Calculated properties

BaZnSi (P63/mmc), r2SCAN structure by LAK + Boltzmann transport with a constant mean free path (remark: the same calculation in r2SCAN missed its lab check; the mean Hall coefficient's sign depends on the scattering that is assumed; so anisotropic that a polycrystal's value can lie far from the mean) -> ordinary Hall coefficient R0 at 295 K in a weak field parallel to a (negative for electron-like carriers) -28.9 ×10⁻¹⁰ m³/C, ordinary weak-field Hall coefficient at 295 K with the field along the c axis (negative for electron-like carriers) 12.4 ×10⁻¹⁰ m³/C, ordinary RH at 295 K (low-field limit, directional average, negative if electron-like) -15.1 ×10⁻¹⁰ m³/C
beta-molybdenum monoboride, r2SCAN-relaxed structure, c < a < b by r²SCAN + Boltzmann transport with a constant relaxation time (remark: this method missed its lab check on Hall coefficients for a constant mean free path) -> ordinary Hall coefficient R0 at 295 K in a weak field parallel to a (negative for electron-like carriers) -0.845 ×10⁻¹⁰ m³/C, ordinary RH (B ∥ b, B → 0, 295 K) -0.874 ×10⁻¹⁰ m³/C, ordinary weak-field Hall coefficient at 295 K with the field along the c axis (negative for electron-like carriers) -1.94 ×10⁻¹⁰ m³/C, ordinary RH at 295 K (low-field limit, directional average, negative if electron-like) -1.22 ×10⁻¹⁰ m³/C
Li2IrGa (F-43m, No. 216), crystal structure from r2SCAN by r²SCAN + spin-orbit coupling + Boltzmann transport with a constant relaxation time (remark: the same calculation in r2SCAN missed its lab check on Hall coefficients for a constant mean free path; the mean Hall coefficient's sign depends on the scattering that is assumed) -> low-field Hall coefficient R0 at T = 295 K 0.122 ×10⁻¹⁰ m³/C
Nb5Cu4Si4 (I4/m, No. 87), crystal structure from r2SCAN by r²SCAN + Boltzmann transport with a constant relaxation time (remark: this method missed its lab check on Hall coefficients for a constant mean free path) -> ordinary Hall coefficient R0 at 295 K in a weak field parallel to a (negative for electron-like carriers) 0.518 ×10⁻¹⁰ m³/C, ordinary weak-field Hall coefficient at 295 K with the field along the c axis (negative for electron-like carriers) -12.8 ×10⁻¹⁰ m³/C, ordinary RH at 295 K (low-field limit, directional average, negative if electron-like) -3.93 ×10⁻¹⁰ m³/C
LuSn2 (Cmcm), r2SCAN structure, axes c < a < b by HSE06 + Boltzmann transport with a constant relaxation time (remark: the same calculation in r2SCAN missed its lab check on Hall coefficients for a constant mean free path; the mean Hall coefficient's sign depends on the scattering that is assumed) -> ordinary Hall coefficient R0 at 295 K in a weak field parallel to a (negative for electron-like carriers) -0.895 ×10⁻¹⁰ m³/C, ordinary RH (B ∥ b, B → 0, 295 K) -1.16 ×10⁻¹⁰ m³/C, ordinary weak-field Hall coefficient at 295 K with the field along the c axis (negative for electron-like carriers) -1.54 ×10⁻¹⁰ m³/C, ordinary RH at 295 K (low-field limit, directional average, negative if electron-like) -1.20 ×10⁻¹⁰ m³/C
Mg2Ni3P (R-3m, No. 166), crystal structure from r2SCAN by r²SCAN + Boltzmann transport with a constant relaxation time (remark: this method missed its lab check on Hall coefficients for a constant mean free path; so anisotropic that a polycrystal's value can lie far from the mean) -> ordinary Hall coefficient R0 at 295 K in a weak field parallel to a (negative for electron-like carriers) -1.72 ×10⁻¹⁰ m³/C, ordinary weak-field Hall coefficient at 295 K with the field along the c axis (negative for electron-like carriers) -4.92 ×10⁻¹⁰ m³/C, ordinary RH at 295 K (low-field limit, directional average, negative if electron-like) -2.79 ×10⁻¹⁰ m³/C
SrZn5 (Pnma, No. 62), r²SCAN geometry, b < c < a setting by r²SCAN + spin-orbit coupling + Boltzmann transport with a constant relaxation time (remark: the same calculation in r2SCAN missed its lab check on Hall coefficients for a constant mean free path; a component's sign depends on the scattering that is assumed) -> ordinary Hall coefficient R0 at 295 K in a weak field parallel to a (negative for electron-like carriers) 1.25 ×10⁻¹⁰ m³/C, ordinary RH (B ∥ b, B → 0, 295 K) -0.058 ×10⁻¹⁰ m³/C, ordinary weak-field Hall coefficient at 295 K with the field along the c axis (negative for electron-like carriers) -0.729 ×10⁻¹⁰ m³/C, ordinary RH at 295 K (low-field limit, directional average, negative if electron-like) 0.156 ×10⁻¹⁰ m³/C
TaNi2Te3 (P21/m, No. 11), DFT-r2SCAN optimised structure, b0 < a0 < c0 by PBEsol + Boltzmann transport with a constant mean free path (remark: the same calculation in r2SCAN missed its lab check; without dispersion, so weakly bound layers or chains may lie too far apart; the mean Hall coefficient's sign depends on the scattering that is assumed; so anisotropic that a polycrystal's value can lie far from the mean) -> ordinary RH at 295 K (low-field limit, directional average, negative if electron-like) 3.18 ×10⁻¹⁰ m³/C
V2GaC (P63/mmc, No. 194), crystal structure from r2SCAN by PBEsol + Boltzmann transport with a constant mean free path (remark: the same calculation in r2SCAN missed its lab check) -> ordinary Hall coefficient R0 at 295 K in a weak field parallel to a (negative for electron-like carriers) -2.15 ×10⁻¹⁰ m³/C, ordinary weak-field Hall coefficient at 295 K with the field along the c axis (negative for electron-like carriers) 0.508 ×10⁻¹⁰ m³/C, ordinary RH at 295 K (low-field limit, directional average, negative if electron-like) -1.26 ×10⁻¹⁰ m³/C
hexagonal close-packed strontium, crystal structure from r2SCAN by r²SCAN + spin-orbit coupling + Boltzmann transport with a constant relaxation time (remark: the same calculation in r2SCAN missed its lab check on Hall coefficients for a constant mean free path) -> ordinary Hall coefficient R0 at 295 K in a weak field parallel to a (negative for electron-like carriers) 1.36 ×10⁻¹⁰ m³/C, ordinary weak-field Hall coefficient at 295 K with the field along the c axis (negative for electron-like carriers) 16.7 ×10⁻¹⁰ m³/C, ordinary RH at 295 K (low-field limit, directional average, negative if electron-like) 6.49 ×10⁻¹⁰ m³/C
alpha-strontium disilicide, crystal structure from r2SCAN by r²SCAN + spin-orbit coupling + Boltzmann transport with a constant relaxation time (remark: the same calculation in r2SCAN missed its lab check on Hall coefficients for a constant mean free path; its Fermi surface is small, so slight doping could change this greatly; it has a gap, or nearly one, in some functional, so may be no metal) -> low-field Hall coefficient R0 at T = 295 K 543 ×10⁻¹⁰ m³/C
YPt2Sn (P63/mmc, No. 194), crystal structure from r2SCAN by LAK + Boltzmann transport with a constant mean free path (remark: the same calculation in r2SCAN missed its lab check; so anisotropic that a polycrystal's value can lie far from the mean) -> ordinary Hall coefficient R0 at 295 K in a weak field parallel to a (negative for electron-like carriers) 2.79 ×10⁻¹⁰ m³/C, ordinary weak-field Hall coefficient at 295 K with the field along the c axis (negative for electron-like carriers) 4.71 ×10⁻¹⁰ m³/C, ordinary RH at 295 K (low-field limit, directional average, negative if electron-like) 3.43 ×10⁻¹⁰ m³/C
pyrite copper disulfide, crystal structure from r2SCAN by r²SCAN + Boltzmann transport with a constant mean free path (remark: this method missed its lab check) -> low-field Hall coefficient R0 at T = 295 K 1.95 ×10⁻¹⁰ m³/C
Ba3Hg10In (Immm, No. 71), r²SCAN geometry, a < b < c setting by LAK + Boltzmann transport with a constant relaxation time (remark: the same calculation in r2SCAN missed its lab check on Hall coefficients for a constant mean free path; a component's sign depends on the scattering that is assumed) -> ordinary Hall coefficient R0 at 295 K in a weak field parallel to a (negative for electron-like carriers) 1.83 ×10⁻¹⁰ m³/C, ordinary RH (B ∥ b, B → 0, 295 K) -2.35 ×10⁻¹⁰ m³/C, ordinary weak-field Hall coefficient at 295 K with the field along the c axis (negative for electron-like carriers) -9.55 ×10⁻¹⁰ m³/C, ordinary RH at 295 K (low-field limit, directional average, negative if electron-like) -3.35 ×10⁻¹⁰ m³/C
Cu2As (P4/nmm), r2SCAN structure by LAK + Boltzmann transport with a constant relaxation time (remark: the same calculation in r2SCAN missed its lab check on Hall coefficients for a constant mean free path) -> ordinary Hall coefficient R0 at 295 K in a weak field parallel to a (negative for electron-like carriers) 0.491 ×10⁻¹⁰ m³/C, ordinary weak-field Hall coefficient at 295 K with the field along the c axis (negative for electron-like carriers) 1.39 ×10⁻¹⁰ m³/C, ordinary RH at 295 K (low-field limit, directional average, negative if electron-like) 0.792 ×10⁻¹⁰ m³/C
CaCuP (P63/mmc, No. 194), crystal structure from r2SCAN by PBEsol + Boltzmann transport with a constant mean free path (remark: the same calculation in r2SCAN missed its lab check; it has a gap, or nearly one, in some functional, so may be no metal; a component's sign depends on the scattering that is assumed; so anisotropic that a polycrystal's value can lie far from the mean) -> ordinary Hall coefficient R0 at 295 K in a weak field parallel to a (negative for electron-like carriers) -80.6 ×10⁻¹⁰ m³/C, ordinary weak-field Hall coefficient at 295 K with the field along the c axis (negative for electron-like carriers) 33.7 ×10⁻¹⁰ m³/C, ordinary RH at 295 K (low-field limit, directional average, negative if electron-like) -42.5 ×10⁻¹⁰ m³/C
LaRh2Si2 (I4/mmm, No. 139), crystal structure from r2SCAN by LAK + Boltzmann transport with a constant relaxation time (remark: the same calculation in r2SCAN missed its lab check on Hall coefficients for a constant mean free path; a component's sign depends on the scattering that is assumed) -> ordinary Hall coefficient R0 at 295 K in a weak field parallel to a (negative for electron-like carriers) 5.75 ×10⁻¹⁰ m³/C, ordinary weak-field Hall coefficient at 295 K with the field along the c axis (negative for electron-like carriers) 2.67 ×10⁻¹⁰ m³/C, ordinary RH at 295 K (low-field limit, directional average, negative if electron-like) 4.72 ×10⁻¹⁰ m³/C
AlB2-type TaB2 (P6/mmm), r2SCAN structure by HSE06 + Boltzmann transport with a constant mean free path (remark: the same calculation in r2SCAN missed its lab check) -> ordinary Hall coefficient R0 at 295 K in a weak field parallel to a (negative for electron-like carriers) -1.26 ×10⁻¹⁰ m³/C, ordinary weak-field Hall coefficient at 295 K with the field along the c axis (negative for electron-like carriers) -0.849 ×10⁻¹⁰ m³/C, ordinary RH at 295 K (low-field limit, directional average, negative if electron-like) -1.12 ×10⁻¹⁰ m³/C
YPdGa2 (Cmcm, No. 63), r2SCAN cell and atomic positions, with b > c > a by HSE06 + Boltzmann transport with a constant mean free path (remark: the same calculation in r2SCAN missed its lab check) -> ordinary Hall coefficient R0 at 295 K in a weak field parallel to a (negative for electron-like carriers) 3.20 ×10⁻¹⁰ m³/C, ordinary RH (B ∥ b, B → 0, 295 K) 5.47 ×10⁻¹⁰ m³/C, ordinary weak-field Hall coefficient at 295 K with the field along the c axis (negative for electron-like carriers) 3.57 ×10⁻¹⁰ m³/C, ordinary RH at 295 K (low-field limit, directional average, negative if electron-like) 4.08 ×10⁻¹⁰ m³/C
RuAl6 (Cmcm, No. 63), DFT-r2SCAN optimised structure, b0 < a0 < c0 by r²SCAN + Boltzmann transport with a constant relaxation time (remark: this method missed its lab check on Hall coefficients for a constant mean free path; a component's sign depends on the scattering that is assumed; so anisotropic that a polycrystal's value can lie far from the mean) -> ordinary Hall coefficient R0 at 295 K in a weak field parallel to a (negative for electron-like carriers) 0.678 ×10⁻¹⁰ m³/C, ordinary RH (B ∥ b, B → 0, 295 K) 8.86 ×10⁻¹⁰ m³/C, ordinary weak-field Hall coefficient at 295 K with the field along the c axis (negative for electron-like carriers) 20.8 ×10⁻¹⁰ m³/C, ordinary RH at 295 K (low-field limit, directional average, negative if electron-like) 10.1 ×10⁻¹⁰ m³/C
body-centered cubic rubidium, crystal structure from r2SCAN by PBEsol + Boltzmann transport with a constant mean free path (remark: the same calculation in r2SCAN missed its lab check) -> low-field Hall coefficient R0 at T = 295 K -5.92 ×10⁻¹⁰ m³/C
Ba7Al4Ge9 (Fmm2, No. 42), r2SCAN-relaxed structure, c < a < b by LAK + Boltzmann transport with a constant relaxation time (remark: the same calculation in r2SCAN missed its lab check on Hall coefficients for a constant mean free path; so anisotropic that a polycrystal's value can lie far from the mean) -> ordinary Hall coefficient R0 at 295 K in a weak field parallel to a (negative for electron-like carriers) 9.44 ×10⁻¹⁰ m³/C, ordinary RH (B ∥ b, B → 0, 295 K) 4.91 ×10⁻¹⁰ m³/C, ordinary weak-field Hall coefficient at 295 K with the field along the c axis (negative for electron-like carriers) -55.7 ×10⁻¹⁰ m³/C, ordinary RH at 295 K (low-field limit, directional average, negative if electron-like) -13.8 ×10⁻¹⁰ m³/C
Ag2BiO3 (Pnna, No. 52), r²SCAN geometry, a < b < c setting by LAK + Boltzmann transport with a constant relaxation time (remark: the same calculation in r2SCAN missed its lab check on Hall coefficients for a constant mean free path; its Fermi surface is small, so slight doping could change this greatly; so anisotropic that a polycrystal's value can lie far from the mean) -> ordinary Hall coefficient R0 at 295 K in a weak field parallel to a (negative for electron-like carriers) -437 ×10⁻¹⁰ m³/C, ordinary RH (B ∥ b, B → 0, 295 K) -266 ×10⁻¹⁰ m³/C, ordinary weak-field Hall coefficient at 295 K with the field along the c axis (negative for electron-like carriers) 175 ×10⁻¹⁰ m³/C, ordinary RH at 295 K (low-field limit, directional average, negative if electron-like) -176 ×10⁻¹⁰ m³/C
La3Pd5Si (Imma, No. 74), r2SCAN cell and atomic positions, with b > c > a by r²SCAN + spin-orbit coupling + Boltzmann transport with a constant relaxation time (remark: the same calculation in r2SCAN missed its lab check on Hall coefficients for a constant mean free path) -> ordinary Hall coefficient R0 at 295 K in a weak field parallel to a (negative for electron-like carriers) -14.5 ×10⁻¹⁰ m³/C, ordinary RH (B ∥ b, B → 0, 295 K) -6.04 ×10⁻¹⁰ m³/C, ordinary weak-field Hall coefficient at 295 K with the field along the c axis (negative for electron-like carriers) -9.52 ×10⁻¹⁰ m³/C, ordinary RH at 295 K (low-field limit, directional average, negative if electron-like) -10.0 ×10⁻¹⁰ m³/C
LuPt2Si2 (I4/mmm), r2SCAN structure by r²SCAN + spin-orbit coupling + Boltzmann transport with a constant mean free path (remark: the same calculation in r2SCAN missed its lab check; a component's sign depends on the scattering that is assumed) -> ordinary Hall coefficient R0 at 295 K in a weak field parallel to a (negative for electron-like carriers) 2.38 ×10⁻¹⁰ m³/C, ordinary weak-field Hall coefficient at 295 K with the field along the c axis (negative for electron-like carriers) 0.362 ×10⁻¹⁰ m³/C, ordinary RH at 295 K (low-field limit, directional average, negative if electron-like) 1.71 ×10⁻¹⁰ m³/C
CuSe2 (Pa-3), r2SCAN structure by r²SCAN + Boltzmann transport with a constant mean free path (remark: this method missed its lab check) -> low-field Hall coefficient R0 at T = 295 K 2.03 ×10⁻¹⁰ m³/C
Ba5Ga5Pb (P-6m2, No. 187), crystal structure from r2SCAN by HSE06 + Boltzmann transport with a constant mean free path (remark: the same calculation in r2SCAN missed its lab check; may not be converged) -> ordinary Hall coefficient R0 at 295 K in a weak field parallel to a (negative for electron-like carriers) 14.5 ×10⁻¹⁰ m³/C, ordinary weak-field Hall coefficient at 295 K with the field along the c axis (negative for electron-like carriers) -1.08 ×10⁻¹⁰ m³/C, ordinary RH at 295 K (low-field limit, directional average, negative if electron-like) 9.33 ×10⁻¹⁰ m³/C
rock-salt lutetium monosulfide (Fm-3m, No. 225), crystal structure from r2SCAN by HSE06 + Boltzmann transport with a constant relaxation time (remark: the same calculation in r2SCAN missed its lab check on Hall coefficients for a constant mean free path) -> low-field Hall coefficient R0 at T = 295 K -1.98 ×10⁻¹⁰ m³/C
Pd5In3 (Pbam, No. 55), r2SCAN-relaxed structure, c < a < b by PBEsol + Boltzmann transport with a constant mean free path (remark: the same calculation in r2SCAN missed its lab check; the mean Hall coefficient's sign depends on the scattering that is assumed) -> ordinary Hall coefficient R0 at 295 K in a weak field parallel to a (negative for electron-like carriers) -2.99 ×10⁻¹⁰ m³/C, ordinary RH (B ∥ b, B → 0, 295 K) -3.67 ×10⁻¹⁰ m³/C, ordinary weak-field Hall coefficient at 295 K with the field along the c axis (negative for electron-like carriers) -1.01 ×10⁻¹⁰ m³/C, ordinary RH at 295 K (low-field limit, directional average, negative if electron-like) -2.56 ×10⁻¹⁰ m³/C
cubic Laves phase Al2La, crystal structure from r2SCAN by r²SCAN + Boltzmann transport with a constant mean free path (remark: this method missed its lab check) -> low-field Hall coefficient R0 at T = 295 K 3.92 ×10⁻¹⁰ m³/C
MgCd (Pmma, No. 51), DFT-r2SCAN optimised structure, b0 < a0 < c0 by HSE06 + Boltzmann transport with a constant mean free path (remark: the same calculation in r2SCAN missed its lab check) -> ordinary Hall coefficient R0 at 295 K in a weak field parallel to a (negative for electron-like carriers) 2.35 ×10⁻¹⁰ m³/C, ordinary RH (B ∥ b, B → 0, 295 K) 0.781 ×10⁻¹⁰ m³/C, ordinary weak-field Hall coefficient at 295 K with the field along the c axis (negative for electron-like carriers) 2.42 ×10⁻¹⁰ m³/C, ordinary RH at 295 K (low-field limit, directional average, negative if electron-like) 1.85 ×10⁻¹⁰ m³/C
fluorite-type AuGa2, crystal structure from r2SCAN by PBEsol + Boltzmann transport with a constant mean free path (remark: the same calculation in r2SCAN missed its lab check) -> low-field Hall coefficient R0 at T = 295 K 0.134 ×10⁻¹⁰ m³/C